Computed values

crystal & case & functional & remark & result \\
\hline
gas-phase reaction SiHBr3 → SiBr3 + H & - & a collision-limit estimate on ωB97M(2)//PBE0-D3(BJ) & not checked against measurements & log10 of the upper limit to the high-pressure-limit rate constant (s⁻¹) at 200 °C -24.2; log10 of the upper limit to the high-pressure-limit rate constant (s⁻¹) at 300 °C -17.0; log10 of the upper limit to the high-pressure-limit rate constant (s⁻¹) at 400 °C -12.0 \\
gas-phase reaction PMe2(NiPr2) → PMe2 + NiPr2 & - & a collision-limit estimate on CCSD(T)//PBE0-D3(BJ) & not checked against measurements & log10 of the upper limit to the high-pressure-limit rate constant (s⁻¹) at 200 °C -11.0; log10 of the upper limit to the high-pressure-limit rate constant (s⁻¹) at 300 °C -5.6; log10 of the upper limit to the high-pressure-limit rate constant (s⁻¹) at 400 °C -1.7 \\
gas-phase reaction PH2(OtBu) → PH2 + OtBu & - & a collision-limit estimate on ωB97M-V//PBE0-D3(BJ) & not checked against measurements & log10 of the upper limit to the high-pressure-limit rate constant (s⁻¹) at 200 °C -17.7; log10 of the upper limit to the high-pressure-limit rate constant (s⁻¹) at 300 °C -11.3; log10 of the upper limit to the high-pressure-limit rate constant (s⁻¹) at 400 °C -6.8 \\
gas-phase reaction [Zn(Me-amd)2]2 → 2 Zn(Me-amd)2 & Me-amd: N,N'-dimethylacetamidinato & a collision-limit estimate on PBE0-D3(BJ) & not checked against measurements & log10 of the upper limit to the high-pressure-limit rate constant (s⁻¹) at 200 °C 7.4; log10 of the upper limit to the high-pressure-limit rate constant (s⁻¹) at 300 °C 9.9; log10 of the upper limit to the high-pressure-limit rate constant (s⁻¹) at 400 °C 11.6 \\
gas-phase reaction GeH3(OH) → GeH2(OH) + H & - & a collision-limit estimate on PBE0-D3(BJ) & not checked against measurements & log10 of the upper limit to the high-pressure-limit rate constant (s⁻¹) at 200 °C -19.9; log10 of the upper limit to the high-pressure-limit rate constant (s⁻¹) at 300 °C -13.5; log10 of the upper limit to the high-pressure-limit rate constant (s⁻¹) at 400 °C -8.9 \\
gas-phase reaction FeCpCl(CO)2 → FeCl(CO)2 + Cp & - & a collision-limit estimate on CCSD(T)//PBE0-D3(BJ) & not checked against measurements; a ground state's spin is unsure; a large T1 diagnostic & log10 of the upper limit to the high-pressure-limit rate constant (s⁻¹) at 200 °C -15.6; log10 of the upper limit to the high-pressure-limit rate constant (s⁻¹) at 300 °C -9.0; log10 of the upper limit to the high-pressure-limit rate constant (s⁻¹) at 400 °C -4.5 \\
gas-phase reaction Zr(NMe2)3(dmae) → Zr(NMe2)3 + dmae & dmae: 2-dimethylaminoethoxo & a collision-limit estimate on CCSD(T)//PBE0-D3(BJ) & not checked against measurements & log10 of the upper limit to the high-pressure-limit rate constant (s⁻¹) at 200 °C -37.4; log10 of the upper limit to the high-pressure-limit rate constant (s⁻¹) at 300 °C -27.2; log10 of the upper limit to the high-pressure-limit rate constant (s⁻¹) at 400 °C -20.0 \\
gas-phase reaction SeH(SiMe3) → SeH + SiMe3 & - & a collision-limit estimate on CCSD(T)//PBE0-D3(BJ) & not checked against measurements & log10 of the upper limit to the high-pressure-limit rate constant (s⁻¹) at 200 °C -20.9; log10 of the upper limit to the high-pressure-limit rate constant (s⁻¹) at 300 °C -14.3; log10 of the upper limit to the high-pressure-limit rate constant (s⁻¹) at 400 °C -9.6 \\
gas-phase reaction [InI3]2 → 2 InI3 & - & a collision-limit estimate on r²SCAN-D4//PBE0-D3(BJ) & not checked against measurements & log10 of the upper limit to the high-pressure-limit rate constant (s⁻¹) at 200 °C 8.4; log10 of the upper limit to the high-pressure-limit rate constant (s⁻¹) at 300 °C 10.3; log10 of the upper limit to the high-pressure-limit rate constant (s⁻¹) at 400 °C 11.6 \\
the gas-phase reaction CrCp2 → CrCp + Cp & - & a collision-limit estimate on r²SCAN-D4//PBE0-D3(BJ) & not checked against measurements; a ground state's spin is unsure & log10 of the upper limit to the high-pressure-limit rate constant (s⁻¹) at 200 °C -22.7; log10 of the upper limit to the high-pressure-limit rate constant (s⁻¹) at 300 °C -15.2; log10 of the upper limit to the high-pressure-limit rate constant (s⁻¹) at 400 °C -9.9 \\
gas-phase reaction GeCl2(thf) → GeCl2 + THF & thf: tetrahydrofuran & a collision-limit estimate on ωB97M-V//PBE0-D3(BJ) & not checked against measurements & log10 of the upper limit to the high-pressure-limit rate constant (s⁻¹) at 200 °C 9.9; log10 of the upper limit to the high-pressure-limit rate constant (s⁻¹) at 300 °C 11.3; log10 of the upper limit to the high-pressure-limit rate constant (s⁻¹) at 400 °C 12.4 \\
gas-phase reaction AlH2(OMe) → AlH(OMe) + H & - & a collision-limit estimate on r²SCAN-D4//PBE0-D3(BJ) & not checked against measurements & log10 of the upper limit to the high-pressure-limit rate constant (s⁻¹) at 200 °C -20.4; log10 of the upper limit to the high-pressure-limit rate constant (s⁻¹) at 300 °C -13.9; log10 of the upper limit to the high-pressure-limit rate constant (s⁻¹) at 400 °C -9.4 \\
gas-phase reaction TaEtF4 → TaF4 + Et & - & a collision-limit estimate on r²SCAN-D4//PBE0-D3(BJ) & not checked against measurements & log10 of the upper limit to the high-pressure-limit rate constant (s⁻¹) at 200 °C -9.1; log10 of the upper limit to the high-pressure-limit rate constant (s⁻¹) at 300 °C -4.1; log10 of the upper limit to the high-pressure-limit rate constant (s⁻¹) at 400 °C -0.7 \\
gas-phase reaction Ca(triaz)2 → Ca(triaz) + triaz & triaz: 1,3-diisopropyltriazenido & a collision-limit estimate on ωB97M-V//PBE0-D3(BJ) & not checked against measurements & log10 of the upper limit to the high-pressure-limit rate constant (s⁻¹) at 200 °C -27.4; log10 of the upper limit to the high-pressure-limit rate constant (s⁻¹) at 300 °C -19.0; log10 of the upper limit to the high-pressure-limit rate constant (s⁻¹) at 400 °C -13.1 \\
gas-phase reaction InCpCl2 → InCl2 + Cp & - & a collision-limit estimate on CCSD(T)//PBE0-D3(BJ) & not checked against measurements & log10 of the upper limit to the high-pressure-limit rate constant (s⁻¹) at 200 °C -4.7; log10 of the upper limit to the high-pressure-limit rate constant (s⁻¹) at 300 °C -0.5; log10 of the upper limit to the high-pressure-limit rate constant (s⁻¹) at 400 °C 2.5 \\
gas-phase reaction SiCpCl3 → SiCl3 + Cp & - & a collision-limit estimate on PBE0-D3(BJ) & not checked against measurements & log10 of the upper limit to the high-pressure-limit rate constant (s⁻¹) at 200 °C -13.3; log10 of the upper limit to the high-pressure-limit rate constant (s⁻¹) at 300 °C -7.5; log10 of the upper limit to the high-pressure-limit rate constant (s⁻¹) at 400 °C -3.4 \\
the gas-phase reaction YCp3(OMe2) → YCp3 + Me2O & - & a collision-limit estimate on r²SCAN-D4//PBE0-D3(BJ) & not checked against measurements & log10 of the upper limit to the high-pressure-limit rate constant (s⁻¹) at 200 °C 12.5 \\
gas-phase reaction SbH2(iPr) → SbH2 + iPr & - & a collision-limit estimate on PBE0-D3(BJ) & not checked against measurements & log10 of the upper limit to the high-pressure-limit rate constant (s⁻¹) at 200 °C -3.7; log10 of the upper limit to the high-pressure-limit rate constant (s⁻¹) at 300 °C 0.2; log10 of the upper limit to the high-pressure-limit rate constant (s⁻¹) at 400 °C 2.9 \\
gas-phase reaction [Sr(Me-amd)2]2 → 2 Sr(Me-amd)2 & Me-amd: N,N'-dimethylacetamidinato & a collision-limit estimate on ωB97M(2)//PBE0-D3(BJ) & not checked against measurements & log10 of the upper limit to the high-pressure-limit rate constant (s⁻¹) at 200 °C -2.3; log10 of the upper limit to the high-pressure-limit rate constant (s⁻¹) at 300 °C 1.5; log10 of the upper limit to the high-pressure-limit rate constant (s⁻¹) at 400 °C 4.1 \\
the gas-phase reaction Cr(CO)5(PH3) → Cr(CO)4(PH3) + CO & - & a collision-limit estimate on r²SCAN-D4//PBE0-D3(BJ) & not checked against measurements & log10 of the upper limit to the high-pressure-limit rate constant (s⁻¹) at 200 °C -2.1; log10 of the upper limit to the high-pressure-limit rate constant (s⁻¹) at 300 °C 1.6; log10 of the upper limit to the high-pressure-limit rate constant (s⁻¹) at 400 °C 4.2 \\
gas-phase reaction Hf(NEt2)4 → Hf(NEt2)3 + NEt2 & - & a collision-limit estimate on PBE0-D3(BJ) & not checked against measurements & log10 of the upper limit to the high-pressure-limit rate constant (s⁻¹) at 200 °C -20.5; log10 of the upper limit to the high-pressure-limit rate constant (s⁻¹) at 300 °C -13.3; log10 of the upper limit to the high-pressure-limit rate constant (s⁻¹) at 400 °C -8.3 \\
the gas-phase reaction Ni(CO)3(py) → Ni(CO)2(py) + CO & py: pyridine & a collision-limit estimate on ωB97M-V//PBE0-D3(BJ) & not checked against measurements; unsure, as CCSD(T) disagrees & log10 of the upper limit to the high-pressure-limit rate constant (s⁻¹) at 200 °C 7.2; log10 of the upper limit to the high-pressure-limit rate constant (s⁻¹) at 300 °C 8.9; log10 of the upper limit to the high-pressure-limit rate constant (s⁻¹) at 400 °C 10.1 \\
gas-phase reaction WOF4(AsH3) → WOF4 + AsH3 & - & a collision-limit estimate on CCSD(T)//PBE0-D3(BJ) & not checked against measurements; at the collision or kT/h limit & log10 of the upper limit to the high-pressure-limit rate constant (s⁻¹) at 400 °C 13.1 \\
gas-phase reaction TaCl3(OiPr)2 → TaCl2(OiPr)2 + Cl & - & a collision-limit estimate on ωB97M-V//PBE0-D3(BJ) & not checked against measurements & log10 of the upper limit to the high-pressure-limit rate constant (s⁻¹) at 200 °C -26.7; log10 of the upper limit to the high-pressure-limit rate constant (s⁻¹) at 300 °C -19.0; log10 of the upper limit to the high-pressure-limit rate constant (s⁻¹) at 400 °C -13.5 \\
gas-phase reaction YCp3(AsH3) → YCp3 + AsH3 & - & a collision-limit estimate on ωB97M-V//PBE0-D3(BJ) & not checked against measurements; at the collision or kT/h limit & log10 of the upper limit to the high-pressure-limit rate constant (s⁻¹) at 200 °C 13.0 \\
the gas-phase reaction Al(nPr)Cl2 → AlCl2 + nPr & - & a collision-limit estimate on CCSD(T)//PBE0-D3(BJ) & not checked against measurements & log10 of the upper limit to the high-pressure-limit rate constant (s⁻¹) at 200 °C -17.3; log10 of the upper limit to the high-pressure-limit rate constant (s⁻¹) at 300 °C -10.9; log10 of the upper limit to the high-pressure-limit rate constant (s⁻¹) at 400 °C -6.4 \\
the gas-phase reaction AsCl2(NCO) → AsCl2 + NCO & - & a collision-limit estimate on r²SCAN-D4//PBE0-D3(BJ) & not checked against measurements & log10 of the upper limit to the high-pressure-limit rate constant (s⁻¹) at 200 °C -15.3; log10 of the upper limit to the high-pressure-limit rate constant (s⁻¹) at 300 °C -9.4; log10 of the upper limit to the high-pressure-limit rate constant (s⁻¹) at 400 °C -5.3 \\
gas-phase reaction V(NtBu)(OMe)3 → V(NtBu)(OMe)2 + OMe & - & a collision-limit estimate on ωB97M-V//PBE0-D3(BJ) & not checked against measurements; unsure, as CCSD(T) disagrees & log10 of the upper limit to the high-pressure-limit rate constant (s⁻¹) at 200 °C -16.8; log10 of the upper limit to the high-pressure-limit rate constant (s⁻¹) at 300 °C -10.5; log10 of the upper limit to the high-pressure-limit rate constant (s⁻¹) at 400 °C -6.0 \\
gas-phase reaction TeMe(NCO) → TeMe + NCO & - & a collision-limit estimate on ωB97M(2)//PBE0-D3(BJ) & not checked against measurements; spin-orbit coupling is treated only roughly & log10 of the upper limit to the high-pressure-limit rate constant (s⁻¹) at 200 °C -10.8; log10 of the upper limit to the high-pressure-limit rate constant (s⁻¹) at 300 °C -5.9; log10 of the upper limit to the high-pressure-limit rate constant (s⁻¹) at 400 °C -2.4 \\
gas-phase reaction GaBr3(AsH3) → GaBr3 + AsH3 & - & a collision-limit estimate on ωB97M(2)//PBE0-D3(BJ) & not checked against measurements; at the collision or kT/h limit & log10 of the upper limit to the high-pressure-limit rate constant (s⁻¹) at 400 °C 13.1 \\
gas-phase reaction [Nb(OMe)5]2 → 2 Nb(OMe)5 & - & a collision-limit estimate on ωB97M(2)//PBE0-D3(BJ) & not checked against measurements & log10 of the upper limit to the high-pressure-limit rate constant (s⁻¹) at 200 °C 5.2; log10 of the upper limit to the high-pressure-limit rate constant (s⁻¹) at 300 °C 8.0; log10 of the upper limit to the high-pressure-limit rate constant (s⁻¹) at 400 °C 9.9 \\
the gas-phase reaction Hf(OMe)4(NMe3) → Hf(OMe)4 + NMe3 & - & a collision-limit estimate on ωB97M(2)//PBE0-D3(BJ) & not checked against measurements & log10 of the upper limit to the high-pressure-limit rate constant (s⁻¹) at 200 °C 9.7; log10 of the upper limit to the high-pressure-limit rate constant (s⁻¹) at 300 °C 11.1; log10 of the upper limit to the high-pressure-limit rate constant (s⁻¹) at 400 °C 12.2 \\